DFT results

* LiBO2 (I-42d), Ge on B's site: r²SCAN with HSE06 band edges transition level below conduction band (-2/-3) 0.42 eV
* cubic hafnium pyrovanadate (Pa-3), cobalt at the hafnium position, Δμ at the growth limit of lowest defect ΔHf: r²SCAN with HSE06 band edges (remark: further charges may be stable) formation energy with Fermi level at valence band top (charge +3) 0.93 eV, formation energy with Fermi level at valence band top (charge +2) 0.80 eV, formation energy with Fermi level at valence band top (charge +1) 1.44 eV, formation energy with Fermi level at valence band top (charge 0) 2.40 eV, formation energy with Fermi level at valence band top (charge -1) 4.12 eV, formation energy with Fermi level at valence band top (charge -2) 6.77 eV
* HfZrO4 (P-4m2), Zr vacancy: r²SCAN with HSE06 band edges transition level above valence band (+4/+3) 1.22 eV, transition level below conduction band (+4/+3) 4.73 eV, transition level above valence band (+1/-1) 1.71 eV, transition level below conduction band (+1/-1) 4.25 eV
* tetragonal CoRh₄Zn₂Sn (P4/mmm): r²SCAN with spin–orbit coupling orbital moments (spins along c, Rh) 0.016 μB, orbital moments (spins along a, Rh) 0.011 μB
* 1L-Bi₂Se₃ in contact with Al(100): r²SCAN+rVV10 with HSE06 band edges (remark: this method failed a lab check: a barrier's change between two contacts, against spectra) electron barrier -0.922 eV
* monoclinic Ba₂Rh (C2/m): r²SCAN+rVV10 field gradient Vzz (Rh) -6.03 ×10²¹ V/m², field gradient's asymmetry (Rh) 0.32
* orthorhombic MnCoAlB₂ (Amm2): r²SCAN with spin–orbit coupling orbital moments (spins along b, Mn) 0.001 μB, orbital moments (spins along b, Co) 0.024 μB, orbital moments (spins along c, Mn) 0.004 μB, orbital moments (spins along c, Co) 0.016 μB
* Sr2MgMoO6 (I4/m), at 300 K: r²SCAN lattice thermal conductivity within one 100 nm grain (a) 1.9 W/(m K), lattice thermal conductivity within one 100 nm grain (b) 1.9 W/(m K), lattice thermal conductivity within one 100 nm grain (c) 2.2 W/(m K)